First-principles data

BaPbHf$_{2}$O$_{6}$ (barium lead hafnium oxide) (P4/mmm, No. 123) | GGA-PBE | computed smallest valence-to-conduction band gap at the same k-point 3.457 eV
SnGe3S2Se2 (Pm), +2.4% uniaxial strain along [010], other dimensions held | GGA-PBEsol | computed smallest valence-to-conduction band gap at the same k-point 0.906 eV
monoclinic HfO2 (P21/c) | GGA-PBEsol | relative energy vs. the Pca21 polymorph -21.43 meV atom⁻¹
ScNbO$_{4}$ (scandium niobium oxide) (Cmmm, No. 65), +3.6% shear strain between [100] and [001] | GGA-PBEsol | hole effective mass (harmonic mean over directions) 2.082 m₀ | strain-induced change in total energy 6.043 meV atom⁻¹ | shearing stress 4.547 GPa
ordered In$_{0.5}$Al$_{0.5}$N (P3m1, No. 156) | SevenNet-0 (machine-learned potential) | bulk modulus 165 GPa
NaNO$_{2}$ (Imm2, No. 44), +0.8% uniaxial strain along [001] | MACE-MPA-0+D3(BJ) (machine-learned potential) | strain-induced change in total energy 0.178 meV atom⁻¹ | σ$_{uniaxial}$ (tensile > 0) 0.524 GPa
HfSn$_{2}$S$_{5}$Se, two-dimensional crystal, -2.4% biaxial strain in its plane | WC (remark: doubtful) | ionization potential 5.87 eV
La4Al3FeO12 (Im-3m), +1.2% biaxial strain in the (001) plane | GGA-PBEsol | largest local magnetic moment (spin contribution) 3.912 μ_B
MgZnPI (P3m1, No. 156), at 2 GPa | HSE06@PBE | computed bandgap 1.83 eV
ReO3-type WO$_{3}$, +1.5% biaxial strain in the (001) plane | BLYP | strain-induced change in total energy 11.78 meV atom⁻¹ | mean in-plane stress σ$_{∥}$ (positive = tensile) 8.354 GPa
GaAlBN$_{3}$ (P3m1, No. 156) | GW (G₀W₀@PBE) | computed bandgap 4.12 eV
ScFeGe (scandium iron germanide) (P$\bar{6}$2m, No. 189), -1.6% uniaxial strain along [0001] | GGA-PBE | net spin moment 0.58 μ_B/atom
SnSi$_{4}$CGe$_{4}$ (R3m, No. 160) | r²SCAN | a-axis lattice constant 3.850 angstrom | c lattice constant 47.63 angstrom | volumetric mass density 4.348 g/cm^3 | mean nearest-neighbour distance 2.282 angstrom
V6CN2 (P312) | GGA-PBEsol | volumetric mass density 6.138 g/cm^3 | mean nearest-neighbour distance 1.981 angstrom | a-axis lattice constant 4.902 angstrom | c lattice constant 4.494 angstrom | V-site bond length averaged over the 3 nearest neighbours 1.988 angstrom
BaAg$_{2}$S$_{2}$ (barium silver sulfide) (P$\bar{3}$m1, No. 164) | GGA-PBE | formation energy from the elements -0.87 eV per atom
CdPbAs$_{2}$ (cadmium lead arsenide) (P$\bar{4}$m2, No. 115) | GGA-PBEsol | formation energy from the elements 0.07 eV per atom
cubic perovskite PbSnO$_{3}$ | GGA-PBEsol (remark: without LO-TO splitting) | highest phonon wavenumber at q = 0 (without LO–TO splitting) 678 1/cm
GaAl$_{5}$As$_{6}$ (gallium aluminum arsenide) (P3m1, No. 156) | GGA-PBEsol | volumetric mass density 3.955 g/cm^3 | mean nearest-neighbour distance 2.456 angstrom | a-axis lattice constant 4.006 angstrom | c lattice constant 19.76 angstrom | As-site bond length averaged over the 4 nearest neighbours 2.459 angstrom
KLaTi$_{2}$O$_{6}$ (potassium lanthanum titanium oxide) (Fm$\bar{3}$m, No. 225) | BLYP | volume per atom 12.5 Å³/atom
TaMoSSe3 (P3m1), -2% biaxial strain in the (0001) plane | PBE+D3(BJ) | a-axis lattice constant 3.255 angstrom | c lattice constant 12.56 angstrom | volumetric mass density 7.867 g/cm^3 | mean nearest-neighbour distance 2.504 angstrom | smallest first-neighbour distance of tantalum 2.444 angstrom | largest Ta–ligand distance in the first coordination shell 2.575 angstrom
Cr$_{3}$Si (chromium silicide) (Fm$\bar{3}$m, No. 225) | GGA-PBE (remark: doubtful) | DOS within ~0.2 eV of E$_{F}$ 0.707 states/eV per atom | average Fermi velocity 2.504 10⁵ m/s | electron spin polarization in an energy window around E$_{F}$ -35.74 % | largest local magnetic moment (spin contribution) 1.302 μ_B
InAlAsP (Pmm2) | GGA-PBEsol | speed of sound (shear waves, polycrystal) 2.856 km s⁻¹ | Θ$_{D}$ (elastic) 328.6 K
ZrNCl, sheet, -1.2% biaxial strain in its plane | GGA-PBEsol | strain-induced change in total energy 4.070 meV atom⁻¹ | average in-plane stress (tensile positive) -2.163 N/m
GaSc$_{2}$BBi$_{4}$ (P3m1, No. 156) | revPBE | computed bandgap 0.00 eV